r2SCAN+U gives Co3As2O6 in Pbam a largest atomic moment of 2.50 μB, a magnetisation of 0.00 T and a lead of parallel spins over the best other order of -18 meV per magnetic atom.

r2SCAN+rVV10 gives Ta2BSe2 in R-3m a bulk modulus of 67 GPa.

r2SCAN+rVV10 predicts that In12Ba10OSe9 in Cm has a density of 5.60 g/cm³, an energy above competing phases of 107 meV/atom, a cohesive energy of 3.96 eV/atom and a states at Fermi level of 0.17 per eV per atom.

r2SCAN+rVV10 gives V4BaSb2O16 in P-3 a volume of 14.6 Å³/atom.

r²SCAN predicts that half-Heusler SnIrNb has a formation energy of -0.65 eV/atom.

r²SCAN gives Ga14TcSiN16 in Cm a formation energy of -0.54 eV/atom.

r²SCAN predicts that Al4InMg7Cu4Se16 in P-4 has a density of 4.07 g/cm³, an energy above competing phases of 56 meV/atom and a cohesive energy of 3.66 eV/atom.

r2SCAN+rVV10 gives stannite-type CoCu2SiS4 a bulk modulus of 92 GPa.